{"compound": "4Hc-TaSe2", "space_group": "P63mc", "system": "+1% biaxial strain in the (0001) plane", "method": "r²SCAN+D3(BJ)", "strain normal to the (0001) plane [%]": -0.343}
{"compound": "AsGa₅N₅Sb", "space_group": "P3m1", "method": "HSE", "density of states within about 0.4 eV of the Fermi level [states/eV per atom]": 0.062}
{"compound": "zirconium monogermanide", "space_group": "Pnma", "system": "at 2 gigapascals", "method": "GGA-PBEsol", "density of states within about 0.2 eV of the Fermi level [states/eV per atom]": 0.233}
{"compound": "intermetallic RuNiPtAl", "space_group": "F4̄3m", "method": "MACE-MPA-0 (machine-learned potential)", "energy of formation [eV/atom]": -0.24}
{"compound": "sodium chromium hafnium telluride NaCrHfTe₄", "space_group": "Cm", "system": "spin-restricted", "method": "GGA-PBEsol", "volume [Å³/atom]": 26.5}
{"compound": "silver tin indium telluride AgSn₂InTe₄", "space_group": "Imma", "system": "Imma ordered phase, 62% dissimilar pairs", "method": "DFT-LDA", "density of states within about 0.4 eV of the Fermi level [states/eV per atom]": 0.444}
{"compound": "Cd₂Se₅Sn₄Te", "space_group": "P3m1", "system": "constrained to the Pb₂Sn₄Se₅Te lattice", "method": "v2-sregTM", "calculated band gap [eV]": 0.40}
{"compound": "P₂Se₆Sn₃", "space_group": "P3̄", "method": "LAK", "remark": "doubtful: the gap is so narrow that the bands may be inverted", "hole mass (harmonic mean over directions) [m_e]": 0.214}
{"compound": "gamma-F₆Na₂U", "method": "r²SCAN", "bulk modulus [GPa]": 52}
{"compound": "intermetallic Nb₂Al", "space_group": "I4/mmm", "system": "constrained to the Nb₂In lattice", "method": "GGA-PBEsol", "elastic constant C13 [GPa]": 61.37, "elastic constant C33 [GPa]": 117.2, "elastic constant C44 [GPa]": 51.11, "Poisson's ratio (Hill average)": 0.314, "longitudinal speed of sound in a polycrystal [km/s]": 4.889, "transverse speed of sound in a polycrystal [km/s]": 2.544}
{"compound": "SrPdCl6", "space_group": "R-3m", "method": "PET-MAD-S 1.6 (machine-learned potential)", "remark": "doubtful: it relaxed to a cell whose proportions differ from the given one's by over 8%; without LO-TO splitting", "top optical phonon [cm-1]": 332}
{"compound": "CdSSe₃Zn₃", "space_group": "Cm", "method": "Stillinger-Weber (force field)", "shear modulus (Hill average) [GPa]": 32.59, "Young's modulus (Hill average) [GPa]": 84.50, "Poisson's ratio (Hill average)": 0.296, "longitudinal speed of sound in a polycrystal [km/s]": 4.672, "transverse speed of sound in a polycrystal [km/s]": 2.514, "elastic Debye temperature [K]": 292.8}
{"compound": "Ag5SbO4Se", "space_group": "P4/nmm", "method": "MACE-MPA-0 (machine-learned potential)", "volume [Å³/atom]": 18.1}
{"compound": "intermetallic Pt₆GaSn", "space_group": "Fm3̄m", "system": "at 3 gigapascals", "method": "HSE", "density of states within about 0.2 eV of the Fermi level [states/eV per atom]": 0.356}
{"compound": "1T-vanadium disulfide", "system": "under biaxial strain of -1.5% in the (101̄0) plane, other dimensions fixed", "method": "SCAN+rVV10", "density of states within about 0.2 eV of the Fermi level [states/eV per atom]": 0.690, "mean Fermi velocity [10⁵ m/s]": 3.331}
{"compound": "intermetallic Fe₂Pt₅Ni₃", "space_group": "C2/m", "method": "r²SCAN", "density of states within about 0.2 eV of the Fermi level [states/eV per atom]": 0.728, "spin polarisation near the Fermi level [%]": -54.04, "largest spin moment on one atom [μB]": 3.243}